Relaxed structures from a DFT study of a Ga vacancy near the interface of Al2SiO5 on GaN(0001)

They can include metastable forms and reference structures, such as a clean host or a free molecule. Learned potentials proposed many of the starting structures, and made any amorphous part.

A periodic cell (Al30Ga74H4N75O76Si15, net moment 1 μB), relaxed in r2SCAN:
274
Lattice="11.4785 0 0 -0.4415 11.47 0 0.5053 -0.5656 23.5528" pbc="T T T"
N 3.586 0.926 0.031
N 7.225 8.596 0.047
N 0.995 10.132 0.039
N 0.465 1.661 0.061
N 2.683 3.965 0.07
N 8.056 5.554 0.081
N 10.273 7.843 0.063
N 9.379 10.865 0.079
Ga 8.459 0.721 0.497
Ga 5.387 1.496 0.492
Ga 7.568 3.737 0.547
Ga 4.504 4.525 0.545
Ga 3.63 7.535 0.495
Ga 10.684 3.004 0.647
Ga 1.408 5.296 0.619
Ga 9.856 6.002 0.614
Ga 5.847 9.827 0.559
Ga 2.819 10.553 0.587
Ga 2.241 2.195 0.684
Ga 6.667 6.817 0.703
Ga 0.577 8.327 0.653
Ga 8.921 9.072 0.731
Ga -0.334 11.374 0.716
N 3.44 7.723 2.435
N 8.48 0.688 2.482
N 5.408 1.437 2.478
N 7.614 3.735 2.516
N 4.459 4.271 2.468
N 5.856 9.885 2.527
N 2.288 2.187 2.613
N 10.696 2.974 2.595
N 1.42 5.288 2.578
N 9.832 6.028 2.573
N 6.776 6.824 2.595
N 0.55 8.332 2.59
N 8.949 9.11 2.645
N 2.76 10.626 2.554
N -0.339 11.375 2.635
Ga 6.731 0.18 3.169
Ga 3.652 0.932 3.193
Ga 0.527 1.692 3.25
Ga 8.919 2.466 3.174
Ga 5.881 3.214 3.176
Ga 2.714 3.996 3.212
Ga 11.133 4.762 3.216
Ga 8.014 5.541 3.18
Ga 1.852 7.04 3.246
Ga 10.255 7.809 3.227
Ga 7.142 8.56 3.204
Ga 4.11 9.364 3.184
Ga 1.008 10.111 3.233
Ga 9.356 10.894 3.225
N 6.73 0.179 5.134
N 8.932 2.462 5.135
N 5.849 3.222 5.127
N 8.067 5.516 5.149
N 4.08 9.359 5.141
N 3.639 0.934 5.155
N 0.544 1.692 5.198
N 2.742 3.985 5.159
N 11.155 4.755 5.165
N 1.866 7.059 5.183
N 10.272 7.827 5.18
N 7.17 8.605 5.166
N 0.996 10.12 5.185
N 9.375 10.893 5.174
N 4.957 6.288 5.375
Ga 11.58 -0.092 5.833
Ga 8.492 0.689 5.797
Ga 5.402 1.445 5.78
Ga 2.312 2.201 5.816
Ga 10.693 2.975 5.791
Ga 7.612 3.738 5.774
Ga 4.51 4.463 5.77
Ga 1.435 5.269 5.808
Ga 9.83 6.033 5.779
Ga 6.762 6.811 5.754
Ga 3.619 7.6 5.796
Ga 0.552 8.345 5.829
Ga 8.934 9.104 5.796
Ga 5.842 9.864 5.795
Ga 2.759 10.624 5.819
N 8.504 0.686 7.748
N 5.387 1.46 7.728
N 10.703 2.975 7.743
N 7.608 3.73 7.728
N 4.506 4.502 7.73
N 9.841 6.037 7.725
N 6.718 6.799 7.724
N 3.643 7.569 7.748
N 5.83 9.869 7.748
N 11.573 -0.098 7.8
N 2.31 2.202 7.785
N 1.442 5.274 7.751
N 0.573 8.357 7.783
N 8.938 9.095 7.753
N 2.753 10.616 7.785
Ga 6.723 0.196 8.348
Ga 8.061 5.532 8.312
Ga 3.646 0.921 8.415
Ga 0.527 1.694 8.4
Ga 8.943 2.471 8.38
Ga 5.831 3.243 8.368
Ga 2.755 4.002 8.401
Ga 11.156 4.758 8.365
Ga 4.952 6.281 8.392
Ga 1.89 7.057 8.398
Ga 10.279 7.823 8.369
Ga 7.162 8.583 8.365
Ga 4.076 9.332 8.432
Ga 9.355 10.866 8.431
Ga 0.996 10.137 8.477
N 8.079 5.548 10.239
N 6.715 0.227 10.27
N 8.953 2.489 10.34
N 5.818 3.264 10.313
N 11.172 4.754 10.316
N 1.901 7.053 10.329
N 10.312 7.813 10.307
N 7.148 8.569 10.305
N 3.642 0.913 10.385
N 0.506 1.691 10.364
N 2.745 4.004 10.367
N 4.942 6.259 10.354
N 4.074 9.299 10.383
N 9.313 10.855 10.414
N 0.984 10.169 10.494
Ga 5.407 1.464 10.941
Ga 2.291 2.203 10.89
Ga 7.602 3.795 10.855
Ga 9.835 6.04 10.859
Ga 6.72 6.778 10.89
Ga 5.849 9.884 10.9
Ga 8.442 0.713 10.968
Ga 10.702 3.005 10.984
Ga 4.505 4.509 11.049
Ga 1.437 5.299 10.968
Ga 0.586 8.321 10.952
Ga 8.913 9.015 11.014
Ga 11.49 -0.065 11.056
Ga 3.645 7.522 11.116
Ga 2.82 10.589 11.122
H 9.016 8.637 12.491
O 6.009 10.36 12.607
O 7.572 3.836 12.702
O 9.794 5.679 12.706
O 6.837 6.41 12.677
O 8.35 1.091 12.836
O 5.456 1.819 12.8
O 2.236 2.094 12.752
O 0.968 8.18 12.762
O 11.09 0.376 12.909
O 11.102 3.16 12.89
O 4.164 4.166 12.918
O 1.188 5.455 12.868
O 3.574 7.076 12.895
O 3.309 10.43 12.887
Al 7.112 2.267 13.411
Al 0.618 1.781 13.52
Al 11.14 4.836 13.494
Al 8.19 5.435 13.507
Al 3.868 2.243 13.607
Al 2.155 6.663 13.794
Al 9.506 0.19 13.89
O 8.14 10.1 14.005
Si 6.452 10.089 14.094
Si 0.554 8.826 14.188
Al 6.35 7.05 14.282
O 1.332 10.214 14.441
Si 2.874 10.797 14.381
Si 4.279 4.769 14.451
O 10.494 8.889 14.472
O 3.463 0.895 14.645
O 8.126 7.042 14.617
O 5.941 8.659 14.621
O 5.562 5.604 14.85
Al 8.834 8.64 14.845
O 8.754 4.484 14.88
O 7.107 2.414 15.08
O 4.088 3.256 15.138
O 2.951 5.519 15.102
O 1.158 7.548 15.088
O 6.477 -0.269 15.157
O 0.79 1.735 15.193
O 11.194 5.252 15.268
O 9.727 0.765 15.468
O 3.554 10.28 15.843
Si 9.762 4.762 16.033
Al 0.095 6.762 16.437
O 8.625 9.253 16.412
Al 5.615 -0.364 16.648
Al 1.063 0.835 16.579
Si 6.671 2.449 16.575
O 5.304 1.531 16.838
Al 3.628 2.411 16.753
O 10.107 3.375 16.858
O 0.759 10.588 16.875
Al 9.491 1.38 17.015
O 1.771 3.522 16.972
Al 2.779 5.056 16.969
O 9.695 6.121 16.958
O 6.609 3.903 17.22
O 2.69 0.988 17.304
O 1.46 6.19 17.42
O 11.155 8.161 17.401
Al 2.657 10.647 17.392
O 7.77 1.61 17.52
Al 11.715 3.253 17.709
O 4.009 3.897 17.749
O 3.889 6.622 17.687
O 6.708 6.796 17.728
Si 8.146 9.712 17.828
O 6.531 10.14 17.753
O 11.311 1.401 17.886
Si 0.388 9.435 17.972
O 9.365 -0.269 18.231
Al 8.429 6.743 18.229
O 2.024 9.068 18.193
O 4.212 10.819 18.213
Al 2.41 7.337 18.445
Si 5.318 6.909 18.518
Al 5.563 4.09 18.594
O 8.445 8.454 18.815
O 11.313 4.113 19.167
Al 5.444 10.074 19.214
O 11.24 10.204 19.211
Al 10.746 0.159 19.255
O 8.816 5.311 19.267
O 4.96 8.314 19.274
Al 7.542 1.727 19.38
O 9.165 2.543 19.423
O 5.379 5.594 19.545
O 6.197 2.816 19.631
Si 9.751 4.089 19.657
O 7.101 0.078 19.961
O 2.057 6.965 20.044
O 10.674 0.901 20.908
O 5.345 10.032 21.075
O 1.737 -0.374 21.301
O 7.668 1.98 21.331
O 1.406 2.562 21.298
O 10.108 3.81 21.286
O 2.319 4.721 21.29
O 9.38 7.296 21.295
O 6.346 7.498 21.336
O 2.922 9.046 21.349
O 8.036 9.843 21.343
O 4.604 2.611 21.405
Al 9.433 2.14 21.548
Si 6.237 2.932 21.503
O 6.687 4.477 21.493
Al 5.665 5.877 21.5
O 0.273 6.021 21.462
Si 2.408 6.349 21.484
O 4.043 6.679 21.496
Al 4.604 8.441 21.508
O 0.226 8.643 21.453
Si 6.756 10.798 21.476
Al 0.449 4.23 21.56
Al 7.922 8.127 21.708
Al 0.824 0.987 21.76
Al 3.04 3.2 21.776
Si 1.514 9.588 21.813
Si 10.863 7.311 21.859
H 4.044 0.362 22.563
H 8.508 5.014 22.614
H 9.888 10.218 22.613
N 7.179 -0.34 23.25
N 9.464 1.93 23.436
N 6.314 2.689 23.403
N 2.3 6.519 23.353
N 11.682 4.168 23.508
N 5.467 5.718 23.524
N 4.63 8.746 23.474

A periodic cell (Al30Ga74H4N75O76Si15, charge +3), relaxed in r2SCAN:
274
Lattice="11.4785 0 0 -0.4415 11.47 0 0.5053 -0.5656 23.5528" pbc="T T T"
N 2.673 3.946 0.013
N 0.996 10.112 0.039
N 3.569 0.887 0.055
N 0.451 1.656 0.057
Ga 4.479 4.563 0.121
N 7.987 5.542 0.142
N 10.276 7.819 0.074
N 7.206 8.499 0.127
N 9.373 10.831 0.095
N 4.897 6.285 0.406
Ga 8.46 0.697 0.491
Ga 5.364 1.425 0.492
Ga 7.518 3.688 0.476
Ga 2.241 2.179 0.643
Ga 10.661 2.999 0.607
Ga 1.405 5.298 0.56
Ga 9.841 5.984 0.592
Ga 5.861 9.802 0.59
Ga 2.799 10.541 0.618
Ga 3.577 7.556 0.661
Ga 0.581 8.312 0.666
Ga 8.921 9.043 0.739
Ga -0.333 11.358 0.7
Ga 6.598 6.784 0.776
N 8.475 0.686 2.484
N 5.393 1.437 2.491
N 7.611 3.748 2.489
N 1.399 5.327 2.538
N 2.301 2.213 2.586
N 10.697 2.994 2.569
N 9.77 6.059 2.564
N 3.516 7.688 2.569
N 0.526 8.337 2.6
N 5.848 9.875 2.556
N 2.752 10.658 2.572
N -0.347 11.37 2.624
N 8.903 9.076 2.662
N 6.506 6.762 2.952
Ga 6.743 0.156 3.197
Ga 3.637 0.933 3.219
Ga 0.503 1.677 3.235
Ga 8.958 2.443 3.172
Ga 6.06 3.03 3.241
Ga 11.095 4.79 3.201
Ga 1.895 7.093 3.239
Ga 4.07 9.358 3.2
Ga 1.01 10.111 3.24
Ga 9.357 10.886 3.232
Ga 2.423 3.952 3.274
Ga 8.081 5.465 3.26
Ga 10.264 7.832 3.254
Ga 7.138 8.657 3.328
N 5.388 6.201 3.513
N 5.206 6.342 4.869
N 6.751 0.22 5.144
N 8.953 2.49 5.121
N 5.87 3.261 5.102
N 2.786 4.035 5.119
N 11.186 4.782 5.14
N 3.658 0.963 5.161
N 0.577 1.73 5.174
N 8.115 5.54 5.175
N 1.911 7.078 5.182
N 10.303 7.854 5.193
N 7.224 8.683 5.238
N 4.125 9.4 5.159
N 1.022 10.146 5.185
N 9.408 10.929 5.171
Ga 4.555 4.548 5.703
Ga 0.135 -0.059 5.842
Ga 8.523 0.715 5.815
Ga 5.411 1.462 5.809
Ga 2.34 2.218 5.833
Ga 10.722 3.001 5.796
Ga 7.659 3.76 5.812
Ga 1.45 5.319 5.823
Ga 9.888 6.067 5.812
Ga 6.865 6.89 5.815
Ga 3.641 7.662 5.768
Ga 0.587 8.377 5.846
Ga 9 9.156 5.849
Ga 2.776 10.649 5.843
Ga 5.864 9.92 5.854
N 4.547 4.57 7.64
N 8.533 0.716 7.749
N 5.417 1.499 7.728
N 10.73 3.005 7.731
N 7.637 3.761 7.729
N 1.469 5.302 7.739
N 9.874 6.065 7.733
N 6.749 6.834 7.722
N 3.7 7.586 7.694
N 11.606 -0.063 7.794
N 2.342 2.242 7.77
N 0.61 8.386 7.783
N 8.978 9.124 7.781
N 5.862 9.907 7.781
N 2.784 10.644 7.791
Ga 8.096 5.562 8.334
Ga 6.756 0.236 8.377
Ga 3.674 0.953 8.422
Ga 0.556 1.727 8.408
Ga 8.976 2.496 8.396
Ga 5.851 3.289 8.357
Ga 2.795 4.042 8.383
Ga 11.186 4.779 8.38
Ga 4.988 6.318 8.401
Ga 1.93 7.089 8.393
Ga 10.32 7.85 8.396
Ga 7.199 8.626 8.404
Ga 4.106 9.361 8.451
Ga 1.024 10.168 8.492
Ga 9.391 10.902 8.452
N 8.102 5.577 10.242
N 6.746 0.258 10.286
N 8.979 2.517 10.34
N 5.837 3.303 10.288
N 2.776 4.037 10.337
N 11.197 4.777 10.311
N 4.968 6.296 10.34
N 1.931 7.087 10.314
N 10.344 7.834 10.318
N 7.175 8.601 10.333
N 3.672 0.953 10.369
N 0.536 1.719 10.357
N 4.095 9.331 10.399
N 9.342 10.882 10.411
N 1.011 10.198 10.489
Ga 5.435 1.5 10.937
Ga 2.319 2.237 10.885
Ga 7.623 3.82 10.858
Ga 9.862 6.062 10.873
Ga 6.746 6.806 10.907
Ga 5.873 9.918 10.936
Ga 8.478 0.738 10.981
Ga 10.73 3.028 10.991
Ga 4.53 4.546 11.036
Ga 1.462 5.33 10.955
Ga 0.615 8.351 10.964
Ga 8.951 9.045 11.031
Ga 11.518 -0.041 11.059
Ga 3.666 7.551 11.123
Ga 2.838 10.638 11.123
H 9.092 8.682 12.505
O 5.996 10.402 12.643
O 2.276 2.079 12.744
O 7.588 3.837 12.698
O 9.801 5.667 12.701
O 6.835 6.398 12.679
O 8.392 1.094 12.838
O 5.492 1.839 12.791
O 1.18 5.496 12.835
O 0.975 8.233 12.775
O 11.112 0.377 12.895
O 11.14 3.165 12.883
O 4.179 4.194 12.872
O 3.57 7.098 12.891
O 3.306 10.64 12.895
Al 7.155 2.268 13.411
Al 0.643 1.775 13.509
Al 11.159 4.842 13.485
Al 8.201 5.44 13.509
Al 3.906 2.267 13.567
Al 2.14 6.691 13.782
Al 9.537 0.173 13.893
O 8.148 10.093 14.009
Si 6.464 10.084 14.118
Si 0.56 8.869 14.212
Al 6.369 7.056 14.286
Si 4.275 4.801 14.409
Si 2.873 10.882 14.41
O 10.503 8.957 14.521
O 1.357 10.252 14.461
O 8.15 7.051 14.595
O 5.928 8.654 14.611
O 3.51 0.993 14.755
O 8.702 4.481 14.896
O 5.534 5.643 14.854
Al 8.843 8.648 14.867
O 2.895 5.472 15.034
O 7.184 2.331 15.088
O 4.157 3.278 15.075
O 1.146 7.564 15.088
O 6.521 -0.316 15.234
O 0.819 1.663 15.168
O 11.156 5.253 15.25
O 9.751 0.724 15.483
O 3.552 10.306 15.84
Si 9.737 4.742 16.028
Al 11.541 6.758 16.42
O 8.499 9.189 16.44
Al 3.68 2.229 16.534
Al 1.03 0.859 16.617
Si 6.709 2.38 16.565
Al 5.598 -0.4 16.678
O 5.343 1.462 16.835
O 10.039 3.375 16.897
O 1.57 3.522 16.917
Al 2.649 4.944 16.865
O 0.712 10.593 16.906
Al 9.485 1.306 17.032
O 9.681 6.094 16.967
O 6.572 3.831 17.207
O 2.678 0.964 17.301
O 1.415 6.158 17.393
O 11.095 8.153 17.384
Al 2.597 10.621 17.375
O 3.844 6.51 17.497
O 6.721 6.781 17.538
O 7.784 1.597 17.586
O 3.883 3.748 17.616
Al 11.613 3.261 17.773
O 11.261 1.393 17.928
Si 8.124 9.676 17.878
O 6.519 10.168 17.91
Si 0.355 9.405 17.973
O 1.995 9.013 18.143
O 9.375 -0.327 18.223
Al 8.408 6.735 18.164
Si 5.29 6.815 18.227
O 4.155 10.742 18.214
Al 2.419 7.281 18.368
Al 5.399 3.936 18.457
O 8.399 8.401 18.855
O 4.878 8.118 19.107
Al 5.281 9.806 19.13
O 11.286 4.168 19.24
O 11.23 10.157 19.241
Al 10.726 0.11 19.277
O 8.719 5.328 19.295
O 5.371 5.517 19.306
Al 7.55 1.844 19.416
O 9.176 2.591 19.474
O 6.029 2.753 19.624
Si 9.711 4.155 19.701
O 2.124 6.945 19.996
O 7.517 0.322 20.322
O 10.625 0.898 20.915
O 5.483 9.951 20.93
Al 5.482 5.938 21.034
O 1.694 -0.377 21.314
O 1.343 2.547 21.271
O 7.617 2.523 21.348
O 10.077 3.881 21.33
O 2.371 4.676 21.255
O 9.414 7.161 21.341
O 6.362 7.394 21.308
O 2.964 9.13 21.338
O 4.45 2.134 21.416
Si 5.981 2.793 21.422
Al 9.373 2.185 21.497
Al 0.443 4.208 21.489
O 0.401 6.036 21.486
Si 2.356 6.317 21.458
O 4.011 6.716 21.528
O 0.254 8.617 21.456
O 8.094 9.683 21.451
Si 6.873 10.709 21.493
Al 4.579 8.467 21.641
Al 0.765 0.974 21.749
Al 3.01 3.092 21.696
O 5.636 4.365 21.673
Al 7.94 7.978 21.738
Si 1.523 9.596 21.808
Si 10.906 7.29 21.872
H 4.044 0.362 22.585
H 9.864 10.174 22.629
H 8.467 5.1 22.679
N 7.185 -0.406 23.269
N 9.427 1.907 23.406
N 2.307 6.511 23.366
N 6.249 2.606 23.454
N 11.665 4.164 23.487
N 4.636 8.742 23.526

A periodic cell (Al30Ga74H4N75O76Si15, charge +4, net moment 1 μB), relaxed in r2SCAN:
274
Lattice="11.4785 0 0 -0.4415 11.47 0 0.5053 -0.5656 23.5528" pbc="T T T"
N 3.562 0.953 0.037
N 4.904 6.294 0.003
Ga 3.553 7.554 0
N 0.966 10.149 0.031
N 0.452 1.675 0.07
N 2.689 4.01 0.118
N 10.247 7.843 0.061
N 7.171 8.554 0.093
N 9.352 10.854 0.086
N 7.995 5.57 0.162
Ga 8.441 0.723 0.485
Ga 5.362 1.51 0.499
Ga 5.813 9.841 0.524
Ga 10.659 3.016 0.613
Ga 7.554 3.717 0.557
Ga 4.495 4.567 0.574
Ga 1.363 5.314 0.574
Ga 9.834 5.999 0.584
Ga 0.539 8.361 0.623
Ga 2.776 10.585 0.551
Ga 2.221 2.221 0.682
Ga 6.577 6.803 0.662
Ga 8.887 9.065 0.71
Ga -0.36 11.39 0.708
N 8.48 0.672 2.474
N 5.388 1.474 2.495
N 7.631 3.7 2.527
N 1.434 5.318 2.548
N 5.84 9.884 2.517
N 2.718 10.664 2.539
N 2.327 2.288 2.615
N 10.7 2.974 2.57
N 9.793 6.036 2.562
N 0.532 8.364 2.569
N 8.856 9.05 2.637
N -0.358 11.383 2.632
N 4.703 4.802 2.76
N 6.419 6.592 2.768
Ga 6.752 0.231 3.184
Ga 3.63 1.008 3.217
Ga 8.947 2.429 3.188
Ga 5.915 3.207 3.211
Ga 11.099 4.731 3.216
Ga 8.069 5.43 3.224
Ga 10.192 7.813 3.242
Ga 9.335 10.874 3.232
Ga 0.54 1.716 3.252
Ga 2.767 4.088 3.252
Ga 1.513 6.989 3.348
Ga 7.069 8.573 3.262
Ga 4.144 9.726 3.284
Ga 0.977 10.144 3.26
N 5.239 5.999 3.362
N 5.062 6.176 4.793
N 6.735 0.157 5.128
N 8.951 2.436 5.13
N 5.873 3.19 5.132
N 11.171 4.746 5.145
N 8.09 5.483 5.144
N 4.088 9.341 5.119
N 3.644 0.915 5.155
N 0.557 1.685 5.185
N 2.763 3.983 5.163
N 1.882 7.046 5.167
N 10.288 7.812 5.17
N 7.164 8.568 5.167
N 0.996 10.112 5.185
N 9.375 10.866 5.164
Ga 3.659 7.557 5.713
Ga 8.506 0.669 5.82
Ga 5.408 1.418 5.81
Ga 2.316 2.186 5.841
Ga 10.706 2.957 5.812
Ga 7.638 3.695 5.808
Ga 4.539 4.429 5.761
Ga 1.44 5.226 5.846
Ga 9.855 6.019 5.807
Ga 6.788 6.768 5.752
Ga 8.949 9.089 5.822
Ga 5.87 9.858 5.835
Ga 11.573 -0.091 5.852
Ga 0.546 8.364 5.876
Ga 2.734 10.627 5.865
N 3.683 7.526 7.641
N 8.514 0.666 7.747
N 5.397 1.444 7.73
N 10.714 2.962 7.74
N 7.623 3.709 7.729
N 4.527 4.505 7.68
N 1.45 5.258 7.749
N 9.849 6.022 7.723
N 6.708 6.766 7.668
N 8.947 9.07 7.749
N 5.84 9.851 7.745
N 11.58 -0.112 7.796
N 2.323 2.188 7.781
N 0.588 8.342 7.788
N 2.764 10.593 7.788
Ga 8.069 5.51 8.324
Ga 6.736 0.186 8.371
Ga 3.659 0.907 8.439
Ga 0.536 1.681 8.423
Ga 8.959 2.45 8.407
Ga 5.843 3.231 8.379
Ga 2.773 3.987 8.41
Ga 11.161 4.739 8.393
Ga 4.964 6.258 8.403
Ga 1.916 7.039 8.391
Ga 10.289 7.802 8.398
Ga 7.171 8.552 8.368
Ga 4.085 9.3 8.428
Ga 1.001 10.13 8.507
Ga 9.364 10.848 8.455
N 8.085 5.534 10.232
N 6.725 0.208 10.273
N 8.962 2.471 10.348
N 5.825 3.253 10.307
N 11.179 4.739 10.318
N 4.951 6.245 10.336
N 1.919 7.04 10.307
N 10.323 7.797 10.316
N 7.155 8.542 10.286
N 3.655 0.899 10.383
N 0.516 1.677 10.366
N 2.759 3.992 10.357
N 4.077 9.274 10.368
N 9.324 10.834 10.415
N 0.995 10.158 10.491
Ga 2.302 2.189 10.9
Ga 7.612 3.78 10.872
Ga 9.841 6.023 10.88
Ga 6.729 6.76 10.904
Ga 5.857 9.859 10.894
Ga 8.453 0.69 10.986
Ga 5.421 1.449 10.953
Ga 10.711 2.99 11.008
Ga 1.445 5.287 10.974
Ga 0.601 8.307 10.957
Ga 8.916 8.998 11.023
Ga 11.5 -0.079 11.074
Ga 4.516 4.497 11.059
Ga 3.655 7.502 11.123
Ga 2.83 10.579 11.132
H 8.993 8.616 12.495
O 6.063 10.31 12.592
O 7.587 3.814 12.713
O 9.792 5.653 12.71
O 6.831 6.382 12.679
O 8.372 1.062 12.839
O 5.482 1.801 12.802
O 2.26 2.061 12.752
O 1.004 8.194 12.752
O 11.112 0.357 12.91
O 11.122 3.146 12.89
O 4.175 4.152 12.908
O 1.179 5.456 12.857
O 3.588 7.039 12.888
O 3.335 10.484 12.891
Al 7.141 2.239 13.422
Al 0.636 1.767 13.53
Al 11.141 4.821 13.511
Al 8.194 5.415 13.53
Al 3.891 2.229 13.595
Al 2.161 6.646 13.791
Al 9.533 0.163 13.895
O 8.17 10.075 14.038
Si 6.481 10.064 14.092
Si 0.582 8.829 14.184
Al 6.352 7.044 14.283
Si 4.291 4.763 14.442
Si 2.892 10.813 14.395
O 10.519 8.861 14.474
O 1.36 10.213 14.458
O 8.13 7.021 14.61
O 5.947 8.651 14.638
O 3.5 0.914 14.694
O 8.769 4.475 14.909
O 5.558 5.607 14.86
Al 8.86 8.607 14.855
O 6.502 -0.271 15.13
O 7.19 2.393 15.092
O 4.142 3.241 15.118
O 2.928 5.461 15.086
O 1.19 7.548 15.076
O 0.817 1.751 15.195
O 11.188 5.27 15.277
O 9.756 0.756 15.467
O 3.581 10.288 15.851
Si 9.766 4.788 16.065
Al 0.092 6.795 16.405
O 8.639 9.143 16.455
Al 1.117 0.967 16.64
Si 6.75 2.451 16.578
Al 5.2 11.068 16.614
Al 3.783 2.326 16.675
O 5.404 1.502 16.843
Al 2.667 4.958 16.908
O 0.775 10.694 16.916
Al 9.518 1.309 17.022
O 10.066 3.455 16.99
O 9.699 6.166 16.97
O 1.611 3.53 17.058
O 6.619 3.896 17.233
O 2.758 1.039 17.33
O 1.452 6.19 17.386
O 11.193 8.206 17.373
Al 2.675 10.687 17.39
O 7.832 1.637 17.566
O 3.91 6.706 17.645
O 3.973 3.871 17.674
O 6.706 6.841 17.742
O 6.554 10.132 17.743
Si 8.165 9.691 17.838
Al 11.622 3.295 17.866
O 11.279 1.433 17.954
Si 0.41 9.486 17.954
O 9.391 -0.293 18.218
Al 8.434 6.794 18.204
O 2.044 9.106 18.167
O 4.241 10.833 18.206
Al 2.4 7.362 18.34
Al 5.507 4.086 18.544
Si 5.3 6.949 18.481
O 8.432 8.474 18.891
Al 5.482 10.131 19.194
O 11.261 10.196 19.235
Al 10.755 0.14 19.267
O 8.776 5.376 19.294
O 4.966 8.336 19.344
Al 7.502 1.746 19.38
O 11.281 4.114 19.399
O 5.329 5.606 19.516
O 9.091 2.598 19.578
O 6.153 2.842 19.652
Si 9.654 4.155 19.762
O 7.149 0.074 19.96
O 2.093 6.996 19.962
O 10.641 0.914 20.922
O 5.327 10.08 21.077
O 1.731 -0.346 21.311
O 1.386 2.568 21.323
O 2.3 4.719 21.255
Al 5.632 5.864 21.35
O 9.359 7.257 21.333
O 6.305 7.485 21.347
Al 4.58 8.46 21.266
O 7.57 1.948 21.407
O 9.986 3.896 21.401
Al 0.396 4.214 21.426
O 0.342 6.077 21.446
Si 2.252 6.347 21.401
O 2.9 9.052 21.353
O 8.005 9.827 21.42
Al 9.367 2.164 21.525
O 4.571 2.595 21.458
Si 6.187 2.934 21.489
O 6.641 4.481 21.535
O 3.98 6.69 21.541
O 0.199 8.666 21.459
Si 6.746 10.817 21.488
Al 7.894 8.103 21.685
Al 0.789 0.997 21.757
Al 3.012 3.213 21.79
Si 1.493 9.614 21.792
Si 10.852 7.333 21.853
H 4.025 0.401 22.567
H 9.865 10.21 22.619
H 8.435 5.037 22.693
N 7.148 -0.34 23.279
N 2.212 6.528 23.325
N 9.434 1.931 23.433
N 6.275 2.722 23.496
N 11.653 4.184 23.474
N 4.585 8.774 23.514
